Within ωB97X-D3(BJ), gaseous TeO2(OH)⁺ (singlet, rearranged, cation of: hydroxodioxotellurium) is found to have a minimum Te-O distance of 1.849 Å.

gaseous TeO2(OH)2⁻ (doublet, anion of: dihydroxodioxotellurium) was studied in ωB97X-D3(BJ), where its minimum Te–O distance between central atom and ligand equals 1.800 Å, its maximum centre-to-ligand Te–O distance equals 2.064 Å, its smallest angle subtended at tellurium by two bonded oxygen atoms equals 81 deg and its largest angle subtended at Te by two O atoms equals 139 deg.